When Cu2(PO4)F (C2/c) is calculated with r2SCAN+U+rVV10, the shear modulus is 59 GPa and the Young's modulus is 155 GPa.
We ran r2SCAN on tau-MnAl (P4/mmm) and found that its shear modulus is 83 GPa and its Young's modulus is 193 GPa.
When Pd₄Ga₃Ge (R3) is calculated with r2SCAN, the shear modulus is 59 GPa and the Young's modulus is 154 GPa.
When VAu₅ (C2/m) is calculated with r2SCAN, the shear modulus is 33 GPa and the Young's modulus is 92 GPa.
We ran r2SCAN on Sr₂YAg₅Se₆ (C2/m) and found that its shear modulus is 17 GPa and its Young's modulus is 47 GPa.
We ran r2SCAN on K₂SbO₂(PO₄) (Pnma) and found that its shear modulus is 14 GPa and its Young's modulus is 39 GPa.
We ran r2SCAN on strontium hexaboride (SrB₆) (Pm3̄m) and found that its shear modulus is 120 GPa and its Young's modulus is 285 GPa.
We ran r2SCAN on ZrCu₃ (Pmmn) and found that its shear modulus is 37 GPa and its Young's modulus is 102 GPa.
When AcIn₅ (P6/mmm) is calculated with r2SCAN, the shear modulus is 26 GPa and the Young's modulus is 67 GPa.
We ran r2SCAN on Co₅Al₄Ge (R3̄m) and found that its shear modulus is 119 GPa and its Young's modulus is 295 GPa.
We ran PBEsol on Sc₂NiGe (P2₁/m) and found that its shear modulus is 54 GPa and its Young's modulus is 137 GPa.
When K₂CdSiO₄ (Pca2₁) is calculated with r2SCAN, the shear modulus is 21 GPa and the Young's modulus is 56 GPa.